## Ti segregated at the Σ7 (21-30)[0001] symmetric tilt grain boundary in hcp Ru, site of lowest segregation energy, one solute atom per 0.61 nm²
r²SCAN results
solute-to-nearest-Ru distance for the Ti solute: 2.66 Å
Ti solute charge from Bader analysis: 1.49 e
local magnetic moment of the Ti solute from Hirshfeld analysis: 0.00 Bohr magnetons
atomic volume of the Ti solute (Voronoi): 16.9 Å3